Computed values

Q: What does HSE06, with the vacuum from r2SCAN+rVV10 give for the (001) facet of NbO(AsO4) (No. 85)?
A: The EA (HSE06, most stable surface) is 5.64 eV.

Q: What does HSE06, with the vacuum from r2SCAN+rVV10 give for the (001) facet of VO(AsO4) (No. 85)?
A: The EA (HSE06, most stable surface) is 5.43 eV.

Q: What does HSE06, with the vacuum from r2SCAN+rVV10 give for GaTi2VO8(001) (No. 64)?
A: The EA (HSE06, most stable surface) is 5.93 eV.

Task: estimate the HSE06, with the vacuum from r2SCAN+rVV10 result for the (010) surface of NaCaAsO4 (Cmcm).
Answer: EA (HSE06, most stable surface) 2.75 eV

Q: What does HSE06, with the vacuum from r2SCAN+rVV10 give for the (0001) surface of LiAgF6 (P-31c)?
A: The EA (HSE06, most stable surface) is 8.29 eV.

Q: What does HSE06, with the vacuum from r2SCAN+rVV10 give for Ag2Nb3O7F3(010) (No. 9)?
A: The EA (HSE06, most stable surface) is 5.20 eV.

Task: estimate the HSE06, with the vacuum from r2SCAN+rVV10 result for Ge5O(AsO4)6(11-20) (No. 148).
Answer: EA (HSE06, most stable surface) 6.51 eV

Q: What does HSE06, with the vacuum from r2SCAN+rVV10 give for GaAlAs2O8(01-1) (No. 2)?
A: The EA (HSE06, most stable surface) is 5.46 eV.

Q: What does HSE06, with the vacuum from r2SCAN+rVV10 give for Hg3Ga2Sn6I14Br2Cl8(001) (No. 2)?
A: The EA (HSE06, most stable surface) is 5.33 eV.

Task: estimate the HSE06, with the vacuum from r2SCAN+rVV10 result for KNiP3O9(10-10) (No. 146).
Answer: EA (HSE06, most stable surface) 3.35 eV

Task: estimate the HSE06, with the vacuum from r2SCAN+rVV10 result for wolframite InNbO4(010).
Answer: EA (HSE06, most stable surface) 3.10 eV

Q: What does HSE06, with the vacuum from r2SCAN+rVV10 give for Sn2OI2(11-2) (No. 12)?
A: The EA (HSE06, most stable surface) is 3.29 eV.